{"formula": "(10-14) NiCl2 surface", "case": "reaction Ni* + Cl* + CF3COOH(g) → Ni(CF3COO)* + HCl(g) at a top Ni atom (originally bonded to 5 Cl), in-plane supercell area: 1.44 nm2", "xc": "r2SCAN+rVV10", "remark": "not checked against measurements", "energy of reaction for ligand uptake [eV]": 0.26}
{"formula": "gaseous TeOBr", "case": "name: bromooxotellurium", "xc": "ωB97X-D3(BJ)", "q_Hirshfeld(Te) [e]": 0.47, "q_Hirshfeld(O) [e]": -0.35, "q_Hirshfeld(Br) [e]": -0.12, "Hirshfeld spin population on the Te atom": 0.56, "Hirshfeld spin population on the O atom": 0.39, "Hirshfeld spin population on the Br atom": 0.05}
{"formula": "hydroxylated α-Al2O3(0001), with 15.3 bridging OH per nm²", "case": "Hf atom (in HfI3; bonded to 3 I, and to 3 O of the surface) of the adsorbed product of the step O-H* + HfI4 → O-HfI3* + HI, coverage 0.73 per nm²", "xc": "HSE06 ΔSCF on r2SCAN+rVV10 geometries", "remark": "not checked against measurements; the product may have lower forms; less sure for a transition metal in a compound", "Hf 4f7/2 core-level shift with respect to Hf bound to 4 I atoms in gaseous HfI4 [eV]": -2.46}
{"formula": "bare Au(111) substrate", "case": "ordered monolayer of the thiol C2H6S (R-SH → RS* + ½ H2, R = ethyl), grafting density 5.49 molecules/nm², 2 per simulation cell", "xc": "rev-vdW-DF2", "remark": "this kind of calculation missed its lab check; without the metal adatoms that real thiolates bind; without the herringbone reconstruction", "ML thickness (top atom of uncoated substrate to top atom of film, leaving out H) [angstrom]": 4.4}
{"formula": "Be-doped polar orthorhombic HfO2 (Pca2₁) with Be on 3.12% of cation sites and charge-compensating vacancies on 1.56% of O sites", "case": "(111) film with εxx = εyy = 0% in the film plane, one quasirandom Hf31BeO63 supercell, monodomain, index 1 for the long axis, index 3 for the polarization direction relative to fluorite", "xc": "PBEsol", "remark": "not checked against measurements", "piezoelectric modulus d33,f of a laterally clamped film along the surface normal [pm/V]": -1.56}
{"formula": "selenium–zirconium neutral-atom pair in isolation", "case": "lowest-energy state found, μ > 0 for Zr(δ+) polarity", "xc": "scalar-relativistic r2SCAN", "electric dipole moment at an internuclear distance of 1.3 Å [D]": -1.40, "electric dipole moment at an internuclear distance of 1.4 Å [D]": -0.34, "electric dipole moment at an internuclear distance of 1.5 Å [D]": 0.79, "electric dipole moment at an internuclear distance of 1.6 Å [D]": 1.64, "electric dipole moment at an internuclear distance of 1.8 Å [D]": 2.94, "electric dipole moment at an internuclear distance of 2 Å [D]": 3.97}
{"formula": "bare C54-phase TiSi2(001)", "case": "MoCl5 adsorbed on a full inhibitor layer of (dimethylamino)trimethylsilane (bound by SiMe3(NMe2) → SiC3H9* + C2H6N*; 1.3 per nm²), 10 Pa gas pressure, 1.57 nm² cell", "xc": "transition-state theory on rev-vdW-DF2//r2SCAN+rVV10", "remark": "not checked against measurements; the slab has a lower form; with estimated vibrations", "log10 θ_mol,eq (fractional, non-reactive) at 400 °C": 0.0}
{"formula": "adsorbate-free Mo(110)", "case": "surface Mo atom (bonded to 10 Mo, and to 2 C and Ru of the adsorbate; level with the adsorbate-free surface's top heavy atom) beside reacted tricarbonyl(2,3-dimethylbutadiene)ruthenium (split into C8H10O2Ru (on Mo) and CO (on Mo)), coverage = 0.89/nm2", "xc": "r2SCAN ΔSCF on r2SCAN+rVV10 geometries", "remark": "its lab check passed, but had no case like this; other products may be lower", "Mo 3d5/2 core-level binding energy (CLBE, Fermi-level reference, aligned to one measured peak) [eV]": 227.78, "Mo 3d5/2 chemical shift referenced to the substrate's own Mo 3d5/2 line [eV]": -0.11, "initial-state contribution to the Mo 3d5/2 core-level shift relative to the substrate peak [eV]": -0.11, "final-state term of ΔEB(Mo 3d5/2) relative to the substrate peak [eV]": 0.00}
{"formula": "antipolar orthorhombic Hf0.5Zr0.5O2 (Pbca) with 6.25% of the cations replaced by Ga and 3.12% of the anions by F", "case": "fully relaxed, single Hf15Zr15Ga2O62F2 SQS", "xc": "r²SCAN", "remark": "not checked against measurements", "energy relative to the polar o-phase (Pca2_1) [meV per formula unit]": 3.0}
{"formula": "RuCp2 adsorbed on amorphous SiO2 with 2.1 OSiMe3 and 2.1 OH per nm²", "case": "intact molecule, surface coverage 0.69 nm^-2", "xc": "ωB97M-V//r2SCAN+rVV10", "remark": "not checked against measurements; distant slab atoms move, so it may depend on the cell's size; one small patch, and a learned potential made the glass; the surface is metastable, as it has a lower form", "electronic adsorption energy ΔE_ads, exothermic negative [eV]": -0.99}
{"formula": "monoclinic hafnium dioxide", "sg": "P2_1/c, No. 14", "case": "(H_{i} + H_{i}) complex, N↑ − N↓ equivalent to 1 μB at q = +1 and 0 μB at q = 0, higher-lying local minimum at q = +1", "xc": "HISS", "remark": "one charge is never the lowest (negative U); such values missed their lab check", "relaxation energy in charge state +1, from the equilibrium geometry of charge state 0 [eV]": 2.31, "relaxation energy in charge state 0, from the equilibrium geometry of charge state +1 [eV]": 4.83}
{"formula": "amorphous 2:2:1 indium-gallium-zinc oxide", "case": "O atom (of a hydroxyl; neighbours Ga at 1.89 Å (which has 4 O), In at 2.17 Å (6 O); H at 0.994 Å; 0.99 Å from the defect) at interstitial H (charge +1; as a hydroxyl; nearest metals Ga at 2.4 Å, In at 2.5 Å, Ga at 2.7 Å, Ga at 2.8 Å and In at 3.2 Å)", "xc": "HSE06 on r2SCAN geometries", "remark": "such values missed their lab check; a learned potential made the glass; the sign means little, as η is near 1", "¹⁷O quadrupolar coupling constant C_Q [MHz]": 5.30, "asymmetry ηQ of the quadrupole coupling tensor": 0.90}